Simulation summary

crystal & case & theory & remark & shortest bond length C-H [Å] & longest bond length C-H [Å] & bond length C-N [Å] & height above the adsorbate-free surface's top heavy atom [Å] \\
\hline
amorphous SiO2 bearing 4.1 OH groups per square nanometer & C atom (in C3H9HfNO; bonded to 3 H and N) of the adsorbed product of the step (O)2Hf(NEtMe)2* + H2O → (O)2Hf(NEtMe)(OH)* + HNEtMe (earlier: Hf(NEtMe)4 binds at O-H and loses NEtMe as HNEtMe, then the grafted group loses NEtMe as HNEtMe to another O-H), coverage = 0.69/nm2 & r2SCAN+rVV10 & one small patch, and a learned potential made the glass; the surface is metastable, as it has a lower form; the product may have lower forms & 1.09 & 1.10 & 1.46 & -0.5 \\